DFT results

According to HSE06-D3(BJ)//r2SCAN+rVV10, the reaction O-GaMe2* + NH2 → O-GaMe(CH2)* + NH3 (hydrogen abstraction by a radical; following O-H* + GaMe3 → O-GaMe2* + CH4; the grafted Ga is bonded to one O and one OH of the surface) on low-cristobalite SiO2(101) carrying 4.9 single (Q³) SiOH groups per 100 Å² (1.63 nm² cell) (remark: not checked against measurements; no other adsorption site was searched) has an E_ads before reaction (negative = bound) of -0.53 eV.

According to HSE06-D3(BJ)//r2SCAN+rVV10, the reaction H(g) + Cl* → HCl(g) (abstraction by a radical) at a surface Si atom on Si(001)-(2×1)-Cl surface with the in-plane lattice strained +3.0% from its unstrained value (2.51 nm² cell) (remark: not checked against measurements) has a reactant adsorption energy (negative if bound) of -0.02 eV, a reaction energy ΔE, separated reactants → separated products of -0.34 eV, an E(adsorbed products) − E(separated reactants), before desorption of -0.60 eV and an energy needed to release the adsorbed product into the gas phase of 0.26 eV.